DFT results

orthorhombic HfIn₃Ir₃Mg₃Zr₂ (#44) was studied in PBEsol (remark: doubtful), where its mean electron effective mass equals 1.07 m_e.

Cd2SnSiAsSb3 (P1) was studied in TASK, where its hole mass (harmonic mean over directions) equals 0.103 m_e.